First-principles data

rhombohedral Ni<sub>2</sub>Ge<sub>3</sub>O<sub>8</sub> [R-3m], temperature: 300, mass of: Ni, mass: 24.3 / Boltzmann equation in r²SCAN+U, with Ni's mass set to 24.3 / mean relative phonon linewidth at 300 K (BTE, r2SCAN+U, one element's mass changed) 1.35 % / fraction of κ<sub>L</sub> due to wave-like tunneling at 300 K from the r2SCAN+U Boltzmann transport equation with one element's atomic mass altered 2.66 % / proportion of heat-carrying phonon scattering caused by 4-phonon interactions at 300 K (Peierls-Boltzmann equation, r2SCAN with a Hubbard U correction, one element assigned a different mass) 2.2 % / phonon MFP at 50% κ<sub>L</sub> accumulation at 300 K from the r2SCAN+U BTE with the atomic mass of one element modified 71.7 nm
tetragonal VTa<sub>2</sub>O<sub>6</sub> [P4<sub>2</sub>/mnm], temperature: 300, grain: 50, mass of: Ta, mass: 51.0 / Boltzmann equation in r²SCAN+U, with Ta's mass set to 51 / mean relative phonon linewidth at 300 K (BTE, r2SCAN+U, one element's mass changed) 2.56 % / fraction of κ<sub>L</sub> due to wave-like tunneling at 300 K from the r2SCAN+U Boltzmann transport equation with one element's atomic mass altered 6.86 % / proportion of heat-carrying phonon scattering caused by 4-phonon interactions at 300 K (Peierls-Boltzmann equation, r2SCAN with a Hubbard U correction, one element assigned a different mass) 9.6 % / phonon MFP at 50% κ<sub>L</sub> accumulation at 300 K from the r2SCAN+U BTE with the atomic mass of one element modified 34.1 nm
tetragonal V<sub>4</sub>SrO<sub>9</sub> [P4/n], temperature: 300, mass of: Sr, mass: 24.3 / Boltzmann equation in r²SCAN+U, with Sr's mass set to 24.3 / mean relative phonon linewidth at 300 K (BTE, r2SCAN+U, one element's mass changed) 1.17 % / fraction of κ<sub>L</sub> due to wave-like tunneling at 300 K from the r2SCAN+U Boltzmann transport equation with one element's atomic mass altered 6.63 % / proportion of heat-carrying phonon scattering caused by 4-phonon interactions at 300 K (Peierls-Boltzmann equation, r2SCAN with a Hubbard U correction, one element assigned a different mass) 7.5 % / phonon MFP at 50% κ<sub>L</sub> accumulation at 300 K from the r2SCAN+U BTE with the atomic mass of one element modified 45.2 nm
rhombohedral CoCrB<sub>2</sub>O<sub>6</sub> [R-3], temperature: 300, mass of: Cr, mass: 69.7 / Boltzmann equation in r²SCAN+U, with Cr's mass set to 69.7 / mean relative phonon linewidth at 300 K (BTE, r2SCAN+U, one element's mass changed) 0.64 % / fraction of κ<sub>L</sub> due to wave-like tunneling at 300 K from the r2SCAN+U Boltzmann transport equation with one element's atomic mass altered 0.64 % / proportion of heat-carrying phonon scattering caused by 4-phonon interactions at 300 K (Peierls-Boltzmann equation, r2SCAN with a Hubbard U correction, one element assigned a different mass) 2.1 % / phonon MFP at 50% κ<sub>L</sub> accumulation at 300 K from the r2SCAN+U BTE with the atomic mass of one element modified 89.4 nm
orthorhombic VCr<sub>2</sub>BaO<sub>6</sub> [Cmc2<sub>1</sub>], temperature: 300, mass of: Ba, mass: 226.0 / Boltzmann equation in r²SCAN+U, with Ba's mass set to 226 / mean relative phonon linewidth at 300 K (BTE, r2SCAN+U, one element's mass changed) 1.35 % / fraction of κ<sub>L</sub> due to wave-like tunneling at 300 K from the r2SCAN+U Boltzmann transport equation with one element's atomic mass altered 4.08 % / proportion of heat-carrying phonon scattering caused by 4-phonon interactions at 300 K (Peierls-Boltzmann equation, r2SCAN with a Hubbard U correction, one element assigned a different mass) 5.2 % / phonon MFP at 50% κ<sub>L</sub> accumulation at 300 K from the r2SCAN+U BTE with the atomic mass of one element modified 15.6 nm